Simulation summary

vdW-DF-C09 run on Pb4SnSe4Te in R3m finished: atomic volume = 29.7 Å3/atom
PBE run on Fe2Co2Ni in R3m, under biaxial strain of -1.5% in the (0001) plane finished: D(E) averaged from about 0.2 eV below to about 0.2 eV above EF = 0.971 states/eV per atom, spin polarization P close to the Fermi level = -46.25 %, largest single-site spin moment (m_max) = 2.496 μ_B, E(ε) − E(0) = 6.902 meV per atom, average in-plane stress (tensile positive) = -6.740 GPa
GFN1-xTB (tight binding) run on β-silicon nitride, under biaxial strain of +1.5% in the (0001) plane finished: hole eff. mass (directional harmonic avg.) = 1.793 m₀, E(ε) − E(0) = 6.407 meV per atom, average in-plane stress (tensile positive) = 5.957 GPa
HSE06@PBE run on indium monosulfide, nanosheet finished: IP = 6.85 eV
PET-OMat-S (machine-learned potential) run on LaNiAg in P-62m (remark: without LO-TO splitting) finished: top zone-centre optical mode = 189 cm-1
PBE run on Al5P3As2 in R3m finished: hole eff. mass (directional harmonic avg.) = 0.344 m₀, shear modulus (VRH average) = 43.98 GPa, VRH Young's modulus = 110.6 GPa, stiffness matrix element C11 = 142.9 GPa, stiffness matrix element C12 = 47.11 GPa
PBE0@PBE run on Cd2ZnCl6 in P-3m1, uniaxial [11-20] strain of +1.5% finished: calculated Eg = 5.73 eV
MACE-MPA-0 (machine-learned potential) run on InAl5N5P in P3m1 (remark: without LO-TO splitting) finished: top zone-centre optical mode = 790 cm-1
rev-vdW-DF2 run on copper(II) chloride in Pnnm, under biaxial strain of -2% in the (010) plane finished: net magnetization = 0.29 Bohr magnetons per atom
PBEsol run on Cd2InPO2 in I4/mmm finished: D(E) averaged from about 0.2 eV below to about 0.2 eV above EF = 0.113 states/eV per atom
r2SCAN run on Cd3SeTe2 in P3m1 finished: conduction-band effective mass = 0.10 m₀
SevenNet-0 (machine-learned potential) run on LaCoMnSi2 in I-4m2 finished: stiffness matrix element C44 = 47.50 GPa